Relaxed structures from a DFT study of interstitial O at the As core of the 90° Shockley partial in GaAs (F-43m)

They can include metastable forms and reference structures, such as a clean host or a free molecule. Learned potentials proposed many of the starting structures, and made any amorphous part.

The defect in the dipole's cell (As288Ga288O, charge -2), relaxed in r2SCAN:
577
Lattice="19.6274 -19.6999 0.0151 21.968 19.6999 -0.0305 0 0 16.0337" pbc="T T T"
As 20.442 -16.824 0.047
Ga 22.729 -15.997 0.034
As 15.684 -13.523 0.034
As 22.627 -13.54 0.02
Ga 18.004 -12.707 0.029
Ga 24.907 -12.683 0.004
As 10.982 -10.255 0.036
As 17.969 -10.246 0.019
Ga 13.312 -9.414 0.011
Ga 20.288 -9.432 0.011
As 20.32 -6.973 0.006
Ga 8.594 -6.116 0.029
Ga 15.698 -6.137 0.006
As 8.503 -3.659 0.03
As 15.825 -3.681 -0.003
Ga 3.814 -2.87 0.039
Ga 18.184 -2.865 -0.002
As 18.529 -0.421 -0.003
As 38.235 -0.424 0.007
As 7.633 2.877 -0.007
As 21.145 2.874 -0.011
As 35.453 2.856 0.042
Ga 30.613 3.595 0.045
Ga 37.773 3.719 0.026
Ga 16.645 3.756 -0.008
As 30.612 6.091 0.016
As 16.713 6.191 -0.007
As 23.587 6.162 -0.008
Ga 32.948 6.95 0.021
Ga 19.006 6.999 -0.009
Ga 25.921 6.97 -0.004
As 19.021 9.446 -0.003
As 25.949 9.434 0
Ga 14.429 10.208 0.001
Ga 21.321 10.266 -0.004
Ga 28.277 10.256 0.011
As 14.399 12.641 0.028
As 21.28 12.719 0.003
As 28.247 12.722 0.003
Ga 23.584 13.541 0.002
As 23.478 15.995 0.008
Ga 18.844 16.805 0.001
Ga 31.819 -3.078 0.097
As 3.483 -0.417 0.12
Ga 1.155 0.42 0.088
Ga 7.914 0.396 0.071
Ga 13.888 0.621 0.27
As 32.322 -0.691 0.459
Ga 11.647 0.61 1.307
As 34.582 -0.761 1.449
As 12.239 -3.566 1.859
As 28.791 -0.473 1.886
Ga 24.329 0.422 1.922
As 10.975 2.931 1.898
Ga 8.703 7.005 1.943
Ga 19.288 -15.985 2.048
As 19.173 -13.529 2.032
As 26.046 -13.51 1.993
Ga 14.47 -12.745 2.039
Ga 21.477 -12.714 2.021
As 14.465 -10.259 2.023
As 21.439 -10.258 2.012
As 28.299 -10.267 1.98
Ga 30.608 -9.52 1.986
Ga 9.819 -9.39 2.041
Ga 16.799 -9.43 2.025
Ga 23.74 -9.432 2.005
As 30.585 -7.1 1.981
As 16.836 -6.961 2.024
As 23.765 -6.98 1.997
As 9.828 -6.897 2.028
Ga 26.071 -6.172 1.985
Ga 19.173 -6.15 2.011
Ga 12.176 -6.048 1.953
As 5.028 -3.674 2.048
As 19.299 -3.689 2.012
As 26.162 -3.717 1.973
Ga 35.063 -3.129 1.984
Ga 21.637 -2.856 1.989
Ga 28.47 -2.926 1.97
Ga 14.681 -2.806 1.981
As 21.968 -0.408 1.978
Ga 17.499 0.415 2.027
Ga 39.26 0.437 2.039
As 4.244 2.869 2.022
As 17.72 2.873 1.997
As 24.645 2.87 1.975
Ga 20.024 3.704 1.997
Ga 27.027 3.653 1.981
Ga 6.496 3.75 1.973
Ga 13.217 3.822 1.966
As 27.097 6.129 1.992
As 34.109 6.054 2.018
As 13.274 6.239 1.992
As 20.13 6.16 1.997
Ga 29.447 6.935 2.027
Ga 15.578 6.99 1.998
Ga 22.441 6.987 1.998
As 15.58 9.423 2.006
As 22.473 9.446 2.003
As 29.466 9.427 2.012
Ga 17.867 10.254 2.004
Ga 24.79 10.269 2.004
As 17.821 12.701 2.008
As 24.761 12.729 2.009
Ga 20.108 13.533 2.005
Ga 27.08 13.565 2.013
As 19.992 15.987 2.011
Ga 22.276 16.82 2.006
As 21.956 19.278 2.024
As 16.984 -16.804 2.061
Ga 32.871 -6.327 2.073
As 32.799 -3.908 2.147
Ga 7.347 -2.794 2.08
As 15.21 -0.397 2.059
Ga 4.668 0.422 2.102
As 31.721 2.743 2.092
Ga 34.164 3.531 2.071
As 7.048 -0.339 2.223
Ga 31.09 0.342 2.312
O 34.339 0.09 2.959
As 11.758 -0.36 3.637
Ga 11.191 -2.748 3.921
Ga 27.685 0.369 3.889
Ga 9.863 3.799 3.929
As 9.85 6.229 3.939
Ga 22.731 -15.998 4.042
As 15.691 -13.511 4.042
As 22.618 -13.546 4.027
Ga 18.009 -12.702 4.035
Ga 24.909 -12.725 4.012
As 10.983 -10.263 4.038
As 24.862 -10.278 4.006
As 17.975 -10.246 4.025
Ga 27.157 -9.48 3.99
Ga 13.303 -9.386 4.019
Ga 20.292 -9.434 4.016
As 20.324 -6.978 4.009
As 27.151 -7.048 3.99
As 13.321 -6.896 3.993
Ga 29.46 -6.331 3.987
Ga 22.636 -6.151 3.999
Ga 15.677 -6.106 4.026
Ga 8.674 -6.003 4.039
As 29.451 -3.92 3.961
As 22.752 -3.697 3.989
As 15.774 -3.64 4.032
As 8.702 -3.496 4.045
Ga 3.78 -2.878 4.038
Ga 25.067 -2.875 3.974
Ga 18.156 -2.846 4.014
As 3.441 -0.423 4.043
As 25.362 -0.425 3.955
As 38.065 -0.412 3.986
Ga 1.115 0.416 4.039
Ga 14.056 0.399 4.047
Ga 20.867 0.422 4.014
As 28.162 2.809 4.004
As 14.289 2.872 3.954
As 21.159 2.874 3.994
As 7.581 2.995 4
Ga 16.584 3.689 3.995
Ga 23.497 3.699 3.985
Ga 37.776 3.738 4.033
As 16.684 6.144 4.002
As 23.602 6.162 3.994
Ga 32.948 6.939 4.023
Ga 12.14 7.016 3.995
Ga 18.982 6.972 4.001
Ga 25.937 6.98 3.995
As 12.128 9.439 3.994
As 19.006 9.427 4.006
As 25.974 9.452 4.001
Ga 14.438 10.2 4.018
Ga 21.306 10.258 4.005
Ga 28.306 10.294 4.011
As 14.41 12.624 4.046
As 21.263 12.713 4.01
As 28.309 12.78 4.009
Ga 16.667 13.515 4.017
Ga 23.567 13.535 4.008
As 23.45 15.989 4.01
Ga 18.823 16.835 4.006
As 20.44 -16.825 4.051
As 36.192 -3.728 4.05
As 18.518 -0.403 4.071
As 35.458 2.925 4.084
Ga 30.587 3.596 4.092
As 30.603 6.089 4.053
Ga 31.673 -3.049 4.161
Ga 35.718 0.493 4.172
Ga 8.083 0.608 4.305
As 31.189 -0.643 4.58
Ga 10.318 0.602 5.337
As 28.902 -0.635 5.744
Ga 28.415 -3.028 5.949
As 10.949 2.925 5.91
As 19.161 -13.54 6.042
As 26.045 -13.508 6.029
Ga 14.508 -12.696 6.048
Ga 21.467 -12.725 6.033
As 21.427 -10.268 6.023
As 28.306 -10.266 5.993
As 14.484 -10.227 6.023
Ga 30.608 -9.484 6.012
Ga 9.82 -9.397 6.043
Ga 16.814 -9.419 6.028
Ga 23.728 -9.445 6.009
As 30.593 -7.062 6.014
As 16.851 -6.959 6.016
As 23.746 -6.996 6.005
As 9.828 -6.903 6.04
Ga 26.052 -6.203 5.995
Ga 12.173 -6.051 6.017
Ga 19.184 -6.149 6.013
As 26.113 -3.757 5.984
As 5.001 -3.703 6.029
As 19.311 -3.694 6.004
As 12.227 -3.563 6.013
Ga 21.648 -2.863 5.998
Ga 7.306 -2.813 6.026
As 21.984 -0.417 6.004
Ga 24.308 0.428 5.978
Ga 39.222 0.414 6.01
As 4.238 2.874 6.032
As 17.699 2.868 6.005
As 24.63 2.876 5.995
Ga 13.238 3.718 5.969
Ga 20.019 3.69 5.996
Ga 26.996 3.684 5.986
Ga 6.501 3.752 6.028
As 27.087 6.15 6.005
As 13.261 6.166 5.984
As 20.126 6.151 6.001
As 34.152 6.172 6.044
Ga 8.71 6.998 5.959
Ga 15.558 6.968 6.007
Ga 22.441 6.976 5.998
Ga 29.434 6.96 6.039
As 15.572 9.408 6.022
As 22.47 9.435 6.004
As 29.461 9.442 6.023
Ga 17.86 10.25 6.007
Ga 24.787 10.254 6.005
As 17.817 12.7 6.016
As 24.751 12.714 6.006
Ga 20.101 13.545 6.011
Ga 27.067 13.543 6.005
As 19.984 16 6.013
Ga 22.27 16.83 6.012
As 21.963 19.289 6.015
As 16.964 -16.82 6.067
Ga 19.271 -16 6.055
Ga 32.888 -6.279 6.058
As 32.838 -3.861 6.11
Ga 35.034 -2.884 6.059
Ga 14.638 -2.777 6.059
As 6.757 -0.403 6.104
As 34.753 -0.438 6.145
Ga 4.478 0.41 6.073
Ga 17.324 0.423 6.068
As 31.908 2.842 6.1
Ga 34.24 3.71 6.094
As 14.93 -0.328 6.198
Ga 32.425 0.433 6.349
As 10.204 -0.387 7.644
Ga 10.814 -2.774 7.921
As 25.487 -0.426 7.925
Ga 27.889 0.394 7.855
Ga 9.877 3.772 7.929
Ga 22.723 -16.002 8.047
As 22.621 -13.546 8.036
Ga 17.996 -12.712 8.048
Ga 24.901 -12.69 8.021
As 24.864 -10.252 8.015
As 17.966 -10.25 8.037
Ga 27.166 -9.46 7.997
Ga 13.313 -9.412 8.031
Ga 20.285 -9.435 8.028
As 20.318 -6.975 8.023
As 27.166 -7.025 8.001
As 13.352 -6.939 8.001
Ga 22.635 -6.153 8.013
Ga 29.464 -6.248 8.013
Ga 8.595 -6.116 8.044
Ga 15.7 -6.136 8.023
As 29.477 -3.825 7.986
As 8.503 -3.66 8.045
As 15.828 -3.68 8.014
As 22.754 -3.694 8.006
As 36.19 -3.736 8.045
Ga 3.808 -2.869 8.045
Ga 18.187 -2.865 8.013
Ga 25.076 -2.866 7.991
As 18.534 -0.421 8.011
Ga 20.857 0.422 7.992
As 28.194 2.841 7.965
As 7.635 2.878 8.008
As 21.148 2.872 8.003
As 14.365 3.003 8.005
Ga 23.484 3.702 7.998
Ga 16.646 3.756 8.01
As 30.607 6.099 8.041
As 9.844 6.205 7.959
As 16.714 6.19 8.011
As 23.589 6.16 8.007
Ga 12.141 6.986 7.985
Ga 19.007 7.001 8.005
Ga 25.923 6.968 8.012
Ga 32.943 6.96 8.048
As 12.134 9.414 7.989
As 19.021 9.448 8.009
As 25.951 9.432 8.015
Ga 14.428 10.222 8.024
Ga 21.32 10.271 8.008
Ga 28.277 10.255 8.028
As 21.276 12.724 8.01
As 28.247 12.722 8.018
Ga 16.663 13.522 8.018
Ga 23.58 13.544 8.011
As 23.472 15.998 8.009
Ga 18.822 16.826 8.024
As 20.437 -16.828 8.058
As 15.679 -13.535 8.054
As 10.98 -10.248 8.057
Ga 31.739 -3.002 8.107
As 3.465 -0.417 8.114
As 38.173 -0.419 8.05
Ga 1.126 0.413 8.065
Ga 7.914 0.397 8.084
As 35.438 2.816 8.075
Ga 30.606 3.605 8.072
Ga 37.739 3.7 8.05
As 14.394 12.656 8.056
Ga 35.813 0.335 8.183
Ga 13.888 0.622 8.287
As 32.193 -0.682 8.433
Ga 11.647 0.611 9.324
As 12.239 -3.565 9.876
As 28.727 -0.479 9.94
Ga 24.326 0.419 9.941
As 10.975 2.933 9.915
As 19.171 -13.535 10.048
As 26.049 -13.508 10.009
Ga 21.474 -12.719 10.038
As 14.465 -10.262 10.042
As 21.435 -10.263 10.03
As 28.308 -10.259 9.996
Ga 30.618 -9.499 10.005
Ga 16.798 -9.432 10.042
Ga 23.735 -9.437 10.023
As 30.607 -7.078 10
As 16.836 -6.963 10.041
As 23.757 -6.986 10.017
As 9.826 -6.893 10.046
Ga 19.172 -6.151 10.029
Ga 26.061 -6.179 10.004
Ga 12.176 -6.047 9.97
As 19.299 -3.69 10.03
As 26.146 -3.727 9.999
Ga 21.636 -2.857 10.009
Ga 28.45 -2.933 9.987
Ga 14.681 -2.806 9.998
As 21.965 -0.409 9.997
Ga 17.5 0.414 10.042
Ga 39.307 0.417 10.035
As 4.243 2.869 10.035
As 17.721 2.871 10.014
As 24.643 2.868 9.993
Ga 20.026 3.701 10.011
Ga 27.025 3.655 9.998
Ga 6.496 3.751 9.988
Ga 13.217 3.823 9.982
As 27.095 6.131 10.011
As 34.105 6.061 10.043
As 13.274 6.241 10.009
As 20.132 6.158 10.009
Ga 8.707 7.012 9.96
Ga 15.578 6.992 10.015
Ga 22.442 6.988 10.011
As 15.582 9.426 10.022
As 22.473 9.447 10.014
As 29.465 9.428 10.034
Ga 17.868 10.257 10.014
Ga 24.79 10.27 10.018
As 17.825 12.702 10.014
As 24.76 12.731 10.019
Ga 20.112 13.534 10.016
Ga 27.079 13.567 10.026
As 20.003 15.982 10.014
Ga 22.283 16.815 10.015
As 21.993 19.273 10.028
As 16.983 -16.824 10.07
Ga 19.28 -15.992 10.061
Ga 14.468 -12.749 10.058
Ga 9.816 -9.385 10.061
Ga 32.883 -6.239 10.086
As 32.855 -3.817 10.123
As 5.025 -3.672 10.058
Ga 7.345 -2.793 10.093
Ga 35.088 -2.833 10.055
As 34.61 -0.452 10.119
As 15.211 -0.397 10.075
Ga 4.66 0.421 10.101
As 31.724 2.732 10.104
Ga 34.178 3.543 10.078
Ga 29.445 6.936 10.051
As 7.042 -0.339 10.231
Ga 31.035 0.329 10.265
As 11.757 -0.36 11.653
Ga 11.189 -2.748 11.937
Ga 27.64 0.384 11.917
Ga 35.953 0.384 11.914
Ga 9.862 3.801 11.945
As 22.621 -13.547 12.042
Ga 18.005 -12.712 12.05
Ga 24.911 -12.724 12.028
As 17.972 -10.254 12.041
As 24.865 -10.278 12.023
Ga 27.16 -9.478 12.005
Ga 13.302 -9.387 12.035
Ga 20.288 -9.438 12.033
As 20.321 -6.982 12.028
As 27.154 -7.046 12.006
As 13.32 -6.896 12.01
Ga 29.463 -6.324 11.997
Ga 22.632 -6.154 12.018
Ga 15.676 -6.107 12.043
As 29.462 -3.914 11.972
As 22.746 -3.7 12.011
As 36.236 -3.745 12.023
As 15.773 -3.64 12.049
Ga 25.06 -2.879 11.998
Ga 18.155 -2.846 12.031
As 25.334 -0.428 11.987
Ga 1.143 0.418 12.047
Ga 20.863 0.423 12.03
As 28.156 2.814 12.024
As 14.289 2.871 11.97
As 21.158 2.874 12.012
As 7.579 2.996 12.016
Ga 16.584 3.687 12.011
Ga 23.495 3.701 12.001
Ga 37.759 3.706 12.038
As 16.685 6.142 12.016
As 9.851 6.231 11.956
As 23.6 6.164 12.01
Ga 32.945 6.942 12.039
Ga 12.141 7.02 12.011
Ga 18.985 6.967 12.012
Ga 25.934 6.983 12.011
As 12.133 9.444 12.01
As 19.011 9.418 12.011
As 25.971 9.456 12.018
Ga 14.439 10.214 12.028
Ga 21.309 10.255 12.019
Ga 28.304 10.298 12.029
As 14.419 12.64 12.044
As 21.27 12.709 12.021
As 28.306 12.784 12.025
Ga 16.685 13.514 12.022
Ga 23.571 13.533 12.022
As 23.456 15.986 12.023
Ga 18.868 16.819 12.028
As 20.442 -16.826 12.064
Ga 22.732 -15.999 12.057
As 15.69 -13.534 12.056
As 10.98 -10.26 12.057
Ga 8.671 -6.001 12.056
As 8.698 -3.493 12.061
Ga 31.693 -3.049 12.132
Ga 3.784 -2.879 12.053
As 3.46 -0.423 12.056
As 18.515 -0.403 12.088
As 38.277 -0.425 12.066
Ga 14.056 0.398 12.063
As 35.461 2.833 12.071
Ga 30.593 3.578 12.097
As 30.604 6.079 12.075
Ga 8.076 0.607 12.318
As 31.218 -0.647 12.581
Ga 10.314 0.6 13.351
As 28.914 -0.612 13.743
Ga 28.43 -3.003 13.948
As 34.872 -0.454 13.914
As 10.946 2.923 13.926
As 26.047 -13.506 14.046
Ga 21.474 -12.721 14.049
As 21.432 -10.264 14.04
As 28.309 -10.262 14.009
As 14.484 -10.231 14.037
Ga 30.612 -9.479 14.028
Ga 16.813 -9.422 14.042
Ga 23.733 -9.441 14.024
As 30.604 -7.054 14.024
As 16.849 -6.961 14.033
As 23.752 -6.991 14.022
Ga 19.181 -6.15 14.031
Ga 26.058 -6.196 14.01
Ga 12.171 -6.05 14.034
As 26.129 -3.751 14.002
As 4.999 -3.701 14.049
As 19.307 -3.695 14.023
As 12.225 -3.563 14.029
Ga 21.643 -2.863 14.018
Ga 35.09 -2.922 14.01
Ga 7.305 -2.812 14.045
As 21.971 -0.416 14.026
Ga 24.288 0.435 14.002
As 17.699 2.868 14.022
As 24.626 2.88 14.013
Ga 13.237 3.715 13.984
Ga 20.017 3.691 14.013
Ga 26.993 3.69 14.001
Ga 6.501 3.753 14.046
As 13.261 6.163 13.999
As 20.125 6.152 14.018
As 27.084 6.155 14.023
As 34.157 6.156 14.048
Ga 8.712 7.001 13.976
Ga 15.557 6.966 14.02
Ga 22.439 6.977 14.015
As 15.574 9.407 14.03
As 22.469 9.436 14.022
As 29.46 9.442 14.039
Ga 17.869 10.227 14.016
Ga 24.786 10.255 14.024
As 17.839 12.669 14.01
As 24.75 12.715 14.026
Ga 20.119 13.529 14.031
Ga 27.066 13.545 14.024
As 20.015 15.981 14.035
Ga 22.298 16.822 14.038
As 16.98 -16.821 14.081
Ga 19.282 -15.993 14.072
As 19.169 -13.535 14.058
Ga 14.51 -12.701 14.054
Ga 9.819 -9.396 14.06
As 9.826 -6.902 14.057
Ga 32.904 -6.283 14.06
As 32.873 -3.857 14.091
Ga 14.636 -2.778 14.075
As 6.757 -0.402 14.125
Ga 4.477 0.412 14.097
Ga 17.322 0.423 14.085
Ga 39.367 0.43 14.052
As 31.928 2.808 14.115
As 4.237 2.875 14.05
Ga 34.256 3.691 14.061
Ga 29.434 6.958 14.053
As 22.062 19.286 14.058
As 14.929 -0.328 14.215
Ga 32.594 0.412 14.27
As 10.203 -0.387 15.661
Ga 10.813 -2.774 15.938
As 25.485 -0.421 15.938
Ga 27.888 0.397 15.857
Ga 35.955 0.455 15.858
Ga 9.876 3.77 15.945
As 24.874 -10.241 16.031
Ga 27.176 -9.446 16.012
As 27.185 -7.005 16.015
As 13.351 -6.94 16.017
Ga 22.638 -6.151 16.029
Ga 29.488 -6.225 16.02
As 29.516 -3.782 15.994
As 36.228 -3.807 15.999
As 22.758 -3.692 16.022
Ga 25.08 -2.862 16.002
Ga 20.85 0.425 16.013
As 28.197 2.842 15.978
As 14.364 3.002 16.021
Ga 23.481 3.705 16.016
As 9.843 6.203 15.976
Ga 12.141 6.98 16
As 12.132 9.408 16.004
Ga 16.688 13.456 16.008
